Cs2RbAs (space group P63/mmc, #194) by r2SCAN+rVV10 → closest Rb–As contact distance 3.50 Å, closest Cs–As contact distance 3.75 Å
Sr5Sn3 (space group I4/mcm, #140) by r2SCAN (remark: metallic, and in good metals electrons carry most of the heat) → K/G 1.39, longitudinal speed of sound 3.61 km/s, transverse sound velocity 2.19 km/s, average acoustic velocity 2.42 km/s, characteristic Debye temperature Θ 214 K, theoretical minimum κL 0.39 W m-1 K-1
Rb4SeS (space group R-3m) by r2SCAN+rVV10 shifted to the HSE06 gap → threshold energy for direct absorption of 1 per micrometer 3.20 eV, theoretical absorption onset relative to the band gap 0.40 eV, threshold energy for direct absorption of 10 per micrometer 3.76 eV, coefficient of direct absorption for 589 nm light 0.00 per μm, ideal solar cell efficiency for a 0.5 μm thick absorber with direct absorption only 2.9 %
C18H12F4MnN2O6 (space group P-1, #2) by r2SCAN+rVV10 → closest H–O contact distance 0.98 Å, closest H–C contact distance 1.08 Å, closest C–O contact distance 1.25 Å, closest C–F contact distance 1.34 Å, closest N–C contact distance 1.34 Å, first-neighbor distance r(C–C) 1.38 Å
In3Sn4 (space group I4/mmm) by r2SCAN → mass density 7.19 g/cm3
Rb2CdVCl6 (space group Fm-3m) by r2SCAN+U+rVV10 → volume 26.1 Å³ per atom
Cs3PdF6 (space group P4/mnc, #128) by r2SCAN shifted to the HSE06 gap → n⊥c (λ = 589 nm) 1.60, refractive index nc at 589 nm 1.61
BaAu2As2 (space group C2/m, #12) by r2SCAN → As 4p PDOS per atom integrated over occupied states 3.9, occupied As 4p band centre relative to EF -3.57 eV